Calculated properties

- monoclinic lithium calcium iodide (Li2CaI4) (space group C2/m, monoclinic): PET-OMat-S (machine-learned potential) shear modulus (Hill average) 5.41 GPa, Young's modulus (Hill average) 13.88 GPa, Poisson's ratio (Hill average) 0.284, longitudinal speed of sound in a polycrystal 2.257 km/s, transverse speed of sound in a polycrystal 1.240 km/s, elastic Debye temperature 122.5 K
- Zr4PtCu (space group Cmmm): EAM (force field) (remark: doubtful: it relaxed to a cell whose proportions differ from the given one's by over 8%) shear modulus (Hill average) 32.25 GPa, Young's modulus (Hill average) 88.72 GPa, Poisson's ratio (Hill average) 0.375, longitudinal speed of sound in a polycrystal 4.302 km/s, transverse speed of sound in a polycrystal 1.921 km/s, elastic Debye temperature 238.8 K